Computed values

high quartz (silica)
functional: r²SCAN
remark: doubtful
hole effective mass mh* harmonically averaged over directions: 2.772 m_0

MgY₂HfO₆ [R3]
functional: MS0
remark: doubtful
hole effective mass mh* harmonically averaged over directions: 1.587 m_0

Pb3In2O5Se [P4/mmm], on the lattice of Ba3In2O5Se
functional: EV93
hole effective mass mh* harmonically averaged over directions: 0.524 m_0

C7H4Cl2O [P21], +1.5% biaxial strain in the (001) plane
functional: rVV10
hole effective mass mh* harmonically averaged over directions: 2.680 m_0
strain energy: 0.337 meV per atom
mean in-plane normal stress in the tension-positive convention: 0.274 GPa

PbH₃Br [Cmc2₁]
functional: r2SCAN-L
hole effective mass mh* harmonically averaged over directions: 1.394 m_0

Pb₂Cd₂SSe₃ [Cm], P = 1.5 GPa
functional: r²SCAN
hole effective mass mh* harmonically averaged over directions: 0.487 m_0

SrSc2HfO6 [P4/mmm]
functional: r²SCAN
hole effective mass mh* harmonically averaged over directions: 1.057 m_0

Ba₂MgF₆ [I4/mmm]
functional: vdW-DF2
remark: doubtful
hole effective mass mh* harmonically averaged over directions: 3.123 m_0

ZnAl₄As₄S [R3m]
functional: PBEsol
hole effective mass mh* harmonically averaged over directions: 0.291 m_0
shear modulus (VRH average): 38.22 GPa
isotropic Young's modulus in the Voigt–Reuss–Hill (VRH) scheme: 97.35 GPa
C11: 130.0 GPa
C12: 45.93 GPa

MgAlInS2Te2 [C2], on the lattice of CdAlInS2Te2
functional: r²SCAN
remark: doubtful
hole effective mass mh* harmonically averaged over directions: 0.647 m_0

C₄H₆N₂S₂Sn [Pmmn], P = 4 GPa
functional: rVV10
hole effective mass mh* harmonically averaged over directions: 2.052 m_0

Cd₃Mg₃S₂Se₄ [P3m1]
functional: PBEsol
hole effective mass mh* harmonically averaged over directions: 0.439 m_0

Na₂SnSeTe [P2₁/m]
functional: BLYP
remark: doubtful
hole effective mass mh* harmonically averaged over directions: 0.400 m_0

ZnSiSbAs [I2₁2₁2₁]
functional: TASK
hole effective mass mh* harmonically averaged over directions: 0.166 m_0

Ti₂PtNiGe₂ [R3m]
functional: PBEsol
hole effective mass mh* harmonically averaged over directions: 1.033 m_0
shear modulus (VRH average): 73.24 GPa
isotropic Young's modulus in the Voigt–Reuss–Hill (VRH) scheme: 191.0 GPa
C11: 263.6 GPa
C12: 115.1 GPa

MgCd₃Zn₂Se₆ [Cm]
functional: AK13
hole effective mass mh* harmonically averaged over directions: 0.574 m_0

yttrium tantalate (YTaO₄) [I4₁/a], P = 20 GPa
functional: r²SCAN
remark: doubtful
hole effective mass mh* harmonically averaged over directions: 1.639 m_0

CCl₃F₃Sn [C2/m]
functional: rVV10
hole effective mass mh* harmonically averaged over directions: 2.912 m_0

ScIn3S6 [R-3], +1% biaxial strain in the (10-10) plane, other dimensions held
functional: PBEsol
remark: doubtful
hole effective mass mh* harmonically averaged over directions: 0.878 m_0

C₅RuSe₅ [C2/c], P = 4 GPa
functional: PBEsol
hole effective mass mh* harmonically averaged over directions: 0.932 m_0

MgCN2 [R-3m], -0.5% biaxial strain in the (11-20) plane
functional: PBEsol
hole effective mass mh* harmonically averaged over directions: 1.163 m_0
strain energy: 0.562 meV per atom
mean in-plane normal stress in the tension-positive convention: -1.477 GPa

cesium hexafluorobromate (CsBrF₆) [R3̄m]
functional: TASK
remark: doubtful
hole effective mass mh* harmonically averaged over directions: 9.051 m_0

Li6UO6 [R-3m], +3% biaxial strain in the (0001) plane, other dimensions held
functional: r2SCAN+D4
remark: doubtful
hole effective mass mh* harmonically averaged over directions: 2.590 m_0

C6H8B2O4 [P-1]
functional: rVV10
remark: doubtful
hole effective mass mh* harmonically averaged over directions: 1.643 m_0

MgPbSe₂ [I4̄2d]
functional: SCAN
hole effective mass mh* harmonically averaged over directions: 0.708 m_0

RbLa₂TlSe₄ [P6̄m2]
functional: r²SCAN
hole effective mass mh* harmonically averaged over directions: 1.092 m_0

MgSc₂SnO₆ [R3]
functional: LDA
remark: doubtful
hole effective mass mh* harmonically averaged over directions: 4.680 m_0

Ba4Hf3O10 [I4/mmm]
functional: PBEsol
remark: doubtful
hole effective mass mh* harmonically averaged over directions: 1.411 m_0

Mg2SiS4 [P-3m1]
functional: r2SCAN+D3(BJ)
hole effective mass mh* harmonically averaged over directions: 2.281 m_0

C2H12Ga2N2 [P21/c], at 2 GPa
functional: r2SCAN+D4
remark: doubtful
hole effective mass mh* harmonically averaged over directions: 2.172 m_0

ScGa2AlN4 [I-4]
functional: r²SCAN
hole effective mass mh* harmonically averaged over directions: 2.666 m_0
shear modulus (VRH average): 80.69 GPa
isotropic Young's modulus in the Voigt–Reuss–Hill (VRH) scheme: 211.1 GPa
C11: 247.6 GPa
C12: 148.5 GPa

C₄H₄O₂ [P2₁], P = 2 GPa
functional: r2SCAN+D3(BJ)
remark: doubtful: two programs disagree under rVV10
hole effective mass mh* harmonically averaged over directions: 2.818 m_0